Calculated properties

O₇PbTi₃ (space group P2₁/m), vanadium on the Ti site (site 3 of 3), 1 in 12 / r²SCAN+rVV10 (remark: doubtful: differences from other cells or methods may come from unequal k-meshes, smearings or other settings) / largest spin moment on one atom 0.759 μB
MoS₂TaTe₂ (space group P3m1), Se_S (site 2 of 4), 1 in 12 / DFT-PBEsol / density of states within about 0.4 eV of the Fermi level 0.548 states/eV per atom / net spin moment of the cell 0.000 μB / largest spin moment on one atom 0.000 μB
Sr₂SnO₄ (distrontium stannate) (space group Cmce), Ta_Sr, 1 in 8 / DFT-HSE06 / substitution energy 2.88 eV
CrSCl (chromium thiochloride) (space group P3m1), 2D sheet, 3 layers / HLE17 / net moment 1.00 μB/atom
MnMoNi₁₄ (space group P4/mmm), Cu_Ni (site 1 of 5), 1 in 28 / DFT-r2SCAN / lattice constant a 4.994 Å / lattice constant c 7.051 Å / mean distance from the doped site to its 12 nearest neighbours 2.489 Å / change in volume per atom 0.101 %
CdI₄Zn (space group P4̄m2), Ga_Zn, 1 in 4 / DFT (LDA) (remark: doubtful) / net spin moment of the cell 0.113 μB / largest spin moment on one atom 0.028 μB
Ni2HfGe2 (space group I4/mmm), (100) surface, 7.6 Å film / DFT-HSE06 / work function 4.57 eV
AlAsGaIn₃Sb₄ (space group Pm) / DFT-r2SCAN (remark: doubtful: the k-mesh, or the interpolation on it, may be too coarse) / lattice constant a 7.716 Å / lattice constant b 4.486 Å
AsHf₂P (space group R3m) / PET-OMAD-S (machine-learned potential) / bulk modulus 137 GPa
Sc₄Se₃Te (space group Pmmm), neutral V_Sc (site 1 of 3), 32-atom cell, from the pure elements / r²SCAN+SOC (remark: doubtful: it includes the strain energy of another functional's geometry) / defect formation energy -0.04 eV
CrOCl (chromium(III) oxide chloride) (space group Pmmn), 2D sheet, 1 layer / r²SCAN+rVV10 / cleavage energy 0.25 J/m2
Cu₄In₃Sn (space group Pmm2), neutral In_Sn, 32-atom cell, from the pure elements / DFT-r2SCAN / defect formation energy -0.15 eV
Bi₂SbTe (space group R3̄m) / DFT-PBEsol / density of states within about 0.2 eV of the Fermi level 0.655 states/eV per atom / mean Fermi velocity 10.01 10⁵ m/s
AlRu₃Sc₂(010) (space group Cmmm), 19.7 Å film / vdW-DF3-opt2 / calculated band gap 0.00 eV
TiIrAl3 (space group Pm-3m), neutral B interstitial, 30-atom cell, from the pure elements / MACE-MPA-0 (machine-learned potential) / defect formation energy 3.02 eV
AgCuGe₂La(100) (space group I4̄m2), 4.3 Å film / DFT (LDA) / work function 4.04 eV
Pt3Al (space group Pm-3m) / optPBE-vdW / density of states within about 0.4 eV of the Fermi level 0.616 states/eV per atom
TiRh3 (space group P63/mmc), (10-11) surface, 9.5 Å film / rev-vdW-DF2 / work function 4.77 eV
AgMgSr₂ (space group Fm3̄m), Ba_Sr, 1 in 16 / rMS-RPBEl / substitution energy 0.00 eV
Au₃Pd₄, (001) surface slab, about 10 Å thick ({110} on the underlying cubic axes), with Ni for the outermost Pd / DFT-HSE06 / net moment 0.30 μB/atom
InSc₃Zn₂ (space group P4/mmm), W_Sc (8-fold site), 1 in 12 / DFT-HSE06 / density of states within about 0.4 eV of the Fermi level 0.442 states/eV per atom
AgCl₆Cs₂Ga(110) (space group Fm3̄m), 10.8 Å film / DFT (LDA) / ionization energy 6.65 eV
Au₂BiIn₂Sn (space group R3m) / DFT (LDA) / density of states within about 0.4 eV of the Fermi level 0.415 states/eV per atom
Cu₂HfSe₅Sr₂ (space group C2/m), Co_Cu, 16.7% Co / vdW-DF-cx / net spin moment of the cell 2 μB / largest spin moment on one atom 1.820 μB
CoIS (space group C2/m), 2D sheet, 2 layers / GLLB-SC / calculated band gap 0.78 eV
Br₅InNa₄(100) (space group I4/m), 9.6 Å film / DFT-r2SCAN / calculated smallest direct gap 3.664 eV
Ti3Co4Cu (space group R-3m) / DFT-r2SCAN / lattice constant a 4.092 Å / lattice constant c 20.12 Å
Al₅GaIn₂P₆Sb₂ (space group Cm) / vdW-DF2 (remark: doubtful: it includes the strain energy of another functional's geometry) / energy of mixing from InGa3P3Sb and InAl3P3Sb in the P3m1 structure 2.127 meV/atom
Mn₃S₂Sn₂ (space group R3̄m), neutral V_Mn, 28-atom cell, from the pure elements / TM (remark: doubtful: it includes the strain energy of another functional's geometry) / defect formation energy 1.40 eV
Hg₄S₅Zn(100) (space group I4̄m2), 8.1 Å film / DFT-r2SCAN / electron affinity 4.60 eV
Au₄CoRu₄ (space group I4/mmm) / DFT-PBEsol / volume 14.7 Å³/atom
Pt₃S₂Se₃Te (space group P3m1), neutral Pt_Se (site 2 of 3), 36-atom cell, from the pure elements / rVV10 / defect formation energy 1.00 eV